First-principles data

According to DFT (r2SCAN), a Zn atom (bonded to 5 O at 1.86 to 2.47 Å) in InGaZnO4 (amorphous, low density, 5.53 g/cm³) (no defects, quench #3) (remark: such values missed their lab check; a learned potential made the glass) has a ⁶⁷Zn quadrupole coupling C_Q (eQV_zz/h) of -37.8 MHz and a quadrupolar asymmetry parameter η_Q of 0.62.